Calculations on the reaction O-H* + MoO2Br2 → O-MoO2Br* + HBr on amorphous SiO2 with 4.1 OH/nm² (1.45 nm² supercell) with ωB97M-V//r²SCAN+rVV10 (remark: not checked against measurements; one patch of a glass that a learned potential made; the slab has a lower form) yield a reaction energy with the products still adsorbed, referenced to the separated reactants of -0.27 eV, a reaction energy from the separated reactants to the separated products of 0.05 eV and a product desorption energy of 0.32 eV.
With rev-vdW-DF2, we obtain for the step with initial state cyclo[C(CHC)CCCHCHCH]* and final state CCHCHCHC(C)CHC* on Ru (10-11) (remark: not checked against measurements) a ΔrE for separately adsorbed species of -0.38 eV.
Calculations on the AlH(CH3)* fragmentation step giving AlH* + CH3* on an IrAl(110) slab with an Al/Ir mixed termination with r²SCAN+rVV10//rev-vdW-DF2 (remark: this method puts whole depositions too far uphill; a bond is so stretched that an adsorbate may be little more than its pieces) yield a ΔrE for separately adsorbed species of 1.00 eV.
Calculations on SiF2(ads) → SiF(ads) + F(ads) on the W(110) surface with RPBE//rev-vdW-DF2 (remark: not checked against measurements) yield a ΔrE for separately adsorbed species of -0.37 eV.
With r²SCAN+rVV10//rev-vdW-DF2, we obtain for CH3CCHC(CH2)O(ads) → CH2CCHC(CH2)O(ads) + H(ads) on the Mo(110) surface (remark: not checked against measurements) a ΔrE for separately adsorbed species of -0.21 eV.
With rev-vdW-DF2, we obtain for the reaction MoH2* + H* → MoH* + H2* on Si-terminated tetragonal MoSi2(112) (remark: this method puts whole depositions too far uphill) a ΔrE for separately adsorbed species of 0.91 eV.
Calculations on the reaction H* + H* → H2(g) (recombinative desorption) with one atom from each of two neighbouring top atoms that aren't dimerised (SiH-H and SiH-H) on hydrogen-covered silicon (001)-2×1 surface with its in-plane lattice parameter changed by +1.5% (2.44 nm² surface cell) with ωB97M-V//r²SCAN+rVV10 (remark: not checked against measurements) yield a reaction energy ΔEr to the isolated products of 0.36 eV, a reaction energy to the adsorbed products, before desorption of 0.34 eV and an E_des of the gaseous product of 0.02 eV.
With RPBE//rev-vdW-DF2, we obtain for the AlH(CH2CHCH2)* fragmentation step giving AlH* + CH2CHCH2* on a RhAl(110) slab with an Al/Rh mixed termination (remark: this method puts whole depositions too far uphill) a ΔrE for separately adsorbed species of 0.26 eV.
With rev-vdW-DF2 on r²SCAN+rVV10 geometries, we obtain for the reaction Al-O + H2O → Al-OH + H-O of one molecule with one Al-O bond in Al2O3 (amorphous) (one bond chosen as representative, 1.95 Å long, coordination 5 O at the attacked Al and 3 Al at the leaving O, angles to the bond at that O 98° and 121°) (remark: the same calculation in r2SCAN+rVV10 missed its lab check on reaction energies; a learned potential made the glass; other bonds change too; the search is unsure in glasses with a metal; includes a lasting rearrangement of the glass) a reaction energy relative to the gas-phase molecule and the pristine glass (negative = exothermic) of 1.00 eV.
With RPBE//rev-vdW-DF2, we obtain for the reaction SiI* → I* + Si* on Si/Ti-terminated C54-TiSi2(131) (axes a < b < c) (remark: not checked against measurements; the surface itself rearranges) a ΔrE for separately adsorbed species of -1.31 eV.
With rev-vdW-DF2, we obtain for the reaction Ta((CH3)3CN)(N(CH3)2)3* → Ta(CH3C(CH2)(CH3)N)(N(CH3)2)3* + H* on Si-terminated TaSi2(10-12) (remark: this method puts whole depositions too far uphill) a ΔrE for separately adsorbed species of -0.31 eV.
With rev-vdW-DF2, we obtain for AlHCl2* → AlCl2* + H* on the Al-terminated θ-CuAl2(001) surface (remark: this method puts whole depositions too far uphill) a ΔrE for separately adsorbed species of 0.15 eV.
Calculations on the reaction Al(N(CH3)2)(Me-amd)* → Al(N(CH3)2)* + Me-amd* on Al/Co-terminated CoAl(110) (Me-amd: N,N'-dimethylacetamidinate) with r²SCAN+rVV10//rev-vdW-DF2 (remark: this method puts whole depositions too far uphill; the slab's lower magnetic state isn't used) yield a ΔrE for separately adsorbed species of 0.00 eV.
With rev-vdW-DF2, we obtain for Ni–ring bond cleavage in Ni(cyclo[CCHCHCHCH])(CH2CHCH2)* yielding Ni(CH2CHCH2)* and cyclo[CCHCHCHCH]* on an Al/Ni-terminated NiAl(110) slab (remark: this method puts whole depositions too far uphill) a ΔrE for separately adsorbed species of 0.32 eV.
With RPBE//rev-vdW-DF2, we obtain for CO2(a) → CO(a) + O(a) on the Al-terminated (100) face of RuAl (remark: not checked against measurements) a ΔrE for separately adsorbed species of 0.18 eV.
Calculations on the reaction HfCp(NMe2)3 → C11H22HfN3* + H* (by C-H scission; HfCp(NMe2)3 = (cyclopentadienyl)tris(dimethylamido)hafnium) at a full inhibitor layer of hexafluoroacetylacetone (enol) (bound by Hhfac → C5HO2F6* + ½ H2; 2.7 per nm²) on bare Cu(111) (1.48 nm² cell) with r²SCAN+rVV10 (remark: not checked against measurements; a product has no bond to the surface, and might desorb; the inhibitors move aside, over an unknown barrier) yield a reaction energy with the products still adsorbed, referenced to the separated reactants of -0.34 eV.
With r²SCAN+rVV10, we obtain for the reaction Si-H + NH3 → Si-NH2 + H2 of one molecule with one Si-H bond in hydrogenated amorphous silicon carbide (a-SiC:H, 42 at.% H, Si40C44H60 cell) (3 typical bonds, averaged) (remark: this method missed its lab check on reaction energies; the glass is a bond-switching model) a reaction energy ΔE (from the isolated molecule and bare glass, byproduct released as gas, negative if favorable) of 0.01 eV.
Calculations on the reaction HfCl4 → HfCl3* + Cl* at a full inhibitor layer of aniline (bound by aniline + OH* → C6H6N* + H2O; 4.2 per nm²) on amorphous HfO2 with 6.7 OH/nm² (1.19 nm² supercell) with optB88-vdW//r²SCAN+rVV10 (remark: not checked against measurements; one patch of a glass that a learned potential made; other bonds change too) yield a reaction energy with the products still adsorbed, referenced to the separated reactants of 0.87 eV.
With r²SCAN+rVV10, we obtain for the reaction H* + H* → H2(g) (recombinative desorption) at the two atoms of one dimer (Si-H and Si-H) on otherwise clean Si0.75Ge0.25(001)-2×1, strained to the lattice of Si (−1.0%) (2.36 nm² cell) (remark: not checked against measurements; one random arrangement of the alloy) a reaction energy ΔEr to the isolated products of 2.02 eV, a reaction energy to the adsorbed products, before desorption of 1.96 eV and an E_des of the gaseous product of 0.06 eV.
Calculations on splitting of CH3CH(C)NC(CH3)O* into co-products CH3C(O)N* and CH3CHC* on the (0001) face of cobalt with optB88-vdW//rev-vdW-DF2 (remark: not checked against measurements) yield a ΔrE for separately adsorbed species of -0.33 eV.
With rev-vdW-DF2, we obtain for the reaction CH3CCH* → CH3CC* + H* on Si-terminated IrSi(011) (axes b < a < c) (remark: not checked against measurements) a ΔrE for separately adsorbed species of 0.47 eV.
Calculations on the reaction HfCl4 → HfCl3* + Cl* at a full inhibitor layer of bis(dimethylamino)dimethylsilane (bound by SiMe2(NMe2)2 + H* → SiC4H12N* + C2H7N; 1.4 per nm²) on Cu2O(100) with 5.6 bridging OH/nm² (model of native copper oxide) (1.43 nm² supercell) with rev-vdW-DF2//r²SCAN+rVV10 (remark: not checked against measurements; in the adsorbed product the ligand only bridges to the surface) yield a reaction energy with the products still adsorbed, referenced to the separated reactants of -1.03 eV.
With optB88-vdW//rev-vdW-DF2, we obtain for CHOH(ads) → HCO(ads) + H(ads) on the Rh(211) surface (remark: not checked against measurements) a ΔrE for separately adsorbed species of -0.22 eV.
Calculations on the reaction O2* → 2 O* on Si-terminated Mo3Si(110) with r²SCAN+rVV10//rev-vdW-DF2 (remark: not checked against measurements) yield a ΔrE for separately adsorbed species of -3.83 eV.